Calculated properties

Q: What does TPSS give for a 2D slab of ZrHf3S2Se6 (Pm) (1 monolayer)?
A: The computed E_gap is 0.70 eV.

Task: estimate the hybrid DFT (HSE06) result for the neutral Al vacancy in AlMoTa2N2 (P4/nmm) (48 atoms per supercell, pure elements as reference) (remark: doubtful: it includes the strain energy of another functional's geometry).
Answer: E_f -0.48 eV

Task: estimate the vdW-DF-cx result for Ga substituting for Au in Nb3Au2 (I4/mmm) (1 in 10).
Answer: DOS near EF (about ±0.4 eV) 0.621 states/eV per atom

Q: What does BLYP give for a (0001) film of MgAg3 (about 7 Å thick) (remark: doubtful)?
A: The WF is 3.80 eV.

Task: estimate the MS0 result for Cl substituting for S (2-fold site) in a sheet of Sn2S3 (1 in 18).
Answer: WF 4.43 eV

Q: What does hybrid DFT (HSE06) give for the (11-20) surface of HfZrCS (R3m) (6.7 Å film)?
A: The computed E_gap is 0.00 eV.

Task: estimate the optB88-vdW result for InScSe2 (R-3m).
Answer: computed energy separation between the highest filled and lowest empty states 0.177 eV

Q: What does PET-OMat-S (machine-learned potential) give for Ir4ScY3 (P4/mmm)?
A: The volume is 19.3 A^3/atom.

Q: What does hybrid DFT (HSE06) give for Ga4InAs4Sb (Cm)?
A: The computed width of the largest electronic gap close to EF is 0.740 eV and the computed energy separation between the highest filled and lowest empty states is 0.740 eV.

Q: What does DFT (PBEsol) give for Al substituting for Sn (site 2 of 4) in Sn4GeSi7 (P1) (1 in 12)?
A: The DOS near EF (about ±0.4 eV) is 0.082 states/eV per atom.

Q: What does DFT (PBEsol) give for the (11-20) face of CrMo2VN4 (P-6m2) (film thickness 5.5 Å)?
A: The DOS near EF (about ±0.2 eV) is 0.754 states/eV per atom.

Q: What does hybrid DFT (HSE06) give for the (11-20) surface of BaPdZnAl (R3m) (4.4 Å film) (remark: doubtful: it includes the strain energy of another functional's geometry)?
A: The γ_surf is 0.81 J/m².